Computed values

Crystal & Space group & Theory & Result \\
\hline
Sc2MgAu & P4/mmm & r2SCAN & absorptive part of the interband relative permittivity at 0.5 eV 48; absorptive part of the interband relative permittivity at 0.75 eV 28; absorptive part of the interband relative permittivity at 1 eV 22; absorptive part of the interband relative permittivity at 1.25 eV 20; absorptive part of the interband relative permittivity at 1.5 eV 19; absorptive part of the interband relative permittivity at 2 eV 13 \\
Fr$_{3}$TlAs & Cmcm & r²SCAN+rVV10 & absorptive part of the interband relative permittivity at 0.5 eV 4.3; absorptive part of the interband relative permittivity at 0.75 eV 5.2; absorptive part of the interband relative permittivity at 1 eV 5.2; absorptive part of the interband relative permittivity at 1.25 eV 5.9; absorptive part of the interband relative permittivity at 1.5 eV 6.5; absorptive part of the interband relative permittivity at 2 eV 6.1 \\
Ca$_{2}$Ni$_{3}$AlGe$_{4}$ & P-4m2 & r2SCAN & absorptive part of the interband relative permittivity at 3 eV 11; absorptive part of the interband relative permittivity at 5 eV 8.3 \\
Ba$_{2}$AuIn$_{2}$ & Amm2 & r2SCAN & absorptive part of the interband relative permittivity at 3 eV 8.0; absorptive part of the interband relative permittivity at 5 eV 4.3 \\
Mo$_{2}$Cr$_{3}$C$_{2}$ & C2/m & r2SCAN & absorptive part of the interband relative permittivity at 3 eV 24; absorptive part of the interband relative permittivity at 5 eV 13 \\
ThCu$_{2}$ & P6/mmm & r2SCAN & absorptive part of the interband relative permittivity at 3 eV 9.9; absorptive part of the interband relative permittivity at 5 eV 7.5 \\
V$_{6}$RhAl & Pm-3 & r2SCAN & absorptive part of the interband relative permittivity at 3 eV 19; absorptive part of the interband relative permittivity at 5 eV 9.8 \\
LaMgPd & Pnma & r2SCAN & absorptive part of the interband relative permittivity at 0.5 eV 72; absorptive part of the interband relative permittivity at 0.75 eV 55; absorptive part of the interband relative permittivity at 1 eV 39; absorptive part of the interband relative permittivity at 1.25 eV 25; absorptive part of the interband relative permittivity at 1.5 eV 17; absorptive part of the interband relative permittivity at 2 eV 14 \\
Zr$_{5}$Sb$_{3}$P & P6$_{3}$/mcm & r2SCAN & absorptive part of the interband relative permittivity at 0.5 eV 59; absorptive part of the interband relative permittivity at 0.75 eV 39; absorptive part of the interband relative permittivity at 1 eV 32; absorptive part of the interband relative permittivity at 1.25 eV 36; absorptive part of the interband relative permittivity at 1.5 eV 33; absorptive part of the interband relative permittivity at 2 eV 20 \\
BaAg$_{6}$P$_{2}$ & P4/mmm & r2SCAN & absorptive part of the interband relative permittivity at 3 eV 8.5; absorptive part of the interband relative permittivity at 5 eV 5.3 \\
Sc$_{3}$NiGa$_{3}$Sn$_{2}$ & P-62m & r2SCAN & absorptive part of the interband relative permittivity at 3 eV 24; absorptive part of the interband relative permittivity at 5 eV 8.9 \\
Ti$_{3}$Mn$_{3}$Ge$_{2}$Si & P-62m & r2SCAN & absorptive part of the interband relative permittivity at 3 eV 15; absorptive part of the interband relative permittivity at 5 eV 8.4 \\
Ca$_{3}$PdPt$_{6}$B$_{2}$ & R-3m & r2SCAN & absorptive part of the interband relative permittivity at 0.5 eV 44; absorptive part of the interband relative permittivity at 0.75 eV 44; absorptive part of the interband relative permittivity at 1 eV 45; absorptive part of the interband relative permittivity at 1.25 eV 41; absorptive part of the interband relative permittivity at 1.5 eV 35; absorptive part of the interband relative permittivity at 2 eV 16 \\
Ti2Ni & Fd-3m & r2SCAN & absorptive part of the interband relative permittivity at 0.5 eV 74; absorptive part of the interband relative permittivity at 0.75 eV 40; absorptive part of the interband relative permittivity at 1 eV 34; absorptive part of the interband relative permittivity at 1.25 eV 27; absorptive part of the interband relative permittivity at 1.5 eV 25; absorptive part of the interband relative permittivity at 2 eV 24 \\
LaSc$_{5}$In$_{6}$ & Immm & r2SCAN & absorptive part of the interband relative permittivity at 3 eV 12; absorptive part of the interband relative permittivity at 5 eV 9.8 \\
Mo$_{3}$Te$_{2}$S$_{4}$ & P3m1 & r²SCAN+rVV10 & absorptive part of the interband relative permittivity at 0.5 eV 0.03; absorptive part of the interband relative permittivity at 0.75 eV 0.11; absorptive part of the interband relative permittivity at 1 eV 2.0; absorptive part of the interband relative permittivity at 1.25 eV 4.4; absorptive part of the interband relative permittivity at 1.5 eV 6.1; absorptive part of the interband relative permittivity at 2 eV 9.0 \\
BaCa$_{2}$IrO$_{5}$ & Immm & r2SCAN & absorptive part of the interband relative permittivity at 0.5 eV 2.2; absorptive part of the interband relative permittivity at 0.75 eV 0.88; absorptive part of the interband relative permittivity at 1 eV 0.05; absorptive part of the interband relative permittivity at 1.25 eV 0.00; absorptive part of the interband relative permittivity at 1.5 eV 0.00; absorptive part of the interband relative permittivity at 2 eV 0.08 \\
SrPdZn$_{2}$Ga & Imm2 & r2SCAN & absorptive part of the interband relative permittivity at 0.5 eV 38; absorptive part of the interband relative permittivity at 0.75 eV 44; absorptive part of the interband relative permittivity at 1 eV 32; absorptive part of the interband relative permittivity at 1.25 eV 29; absorptive part of the interband relative permittivity at 1.5 eV 23; absorptive part of the interband relative permittivity at 2 eV 13 \\
Nb$_{2}$VAlB$_{8}$ & P6/mmm & r2SCAN & absorptive part of the interband relative permittivity at 3 eV 18; absorptive part of the interband relative permittivity at 5 eV 9.1 \\
ZnGaAl2 & P4/mmm & r2SCAN & absorptive part of the interband relative permittivity at 3 eV 7.0; absorptive part of the interband relative permittivity at 5 eV 1.1 \\
SrPt$_{3}$Ge & P4/nmm & r2SCAN & absorptive part of the interband relative permittivity at 0.5 eV 40; absorptive part of the interband relative permittivity at 0.75 eV 41; absorptive part of the interband relative permittivity at 1 eV 37; absorptive part of the interband relative permittivity at 1.25 eV 30; absorptive part of the interband relative permittivity at 1.5 eV 32; absorptive part of the interband relative permittivity at 2 eV 26 \\
NiS & P6$_{3}$/m & r2SCAN & absorptive part of the interband relative permittivity at 3 eV 4.5; absorptive part of the interband relative permittivity at 5 eV 1.7 \\
LaRh$_{2}$Pd$_{3}$ & Cmmm & r2SCAN & absorptive part of the interband relative permittivity at 0.5 eV 78; absorptive part of the interband relative permittivity at 0.75 eV 45; absorptive part of the interband relative permittivity at 1 eV 35; absorptive part of the interband relative permittivity at 1.25 eV 35; absorptive part of the interband relative permittivity at 1.5 eV 30; absorptive part of the interband relative permittivity at 2 eV 24 \\
Sc$_{2}$AlB$_{6}$ & Pbam & r2SCAN & absorptive part of the interband relative permittivity at 0.5 eV 63; absorptive part of the interband relative permittivity at 0.75 eV 47; absorptive part of the interband relative permittivity at 1 eV 27; absorptive part of the interband relative permittivity at 1.25 eV 18; absorptive part of the interband relative permittivity at 1.5 eV 14; absorptive part of the interband relative permittivity at 2 eV 10 \\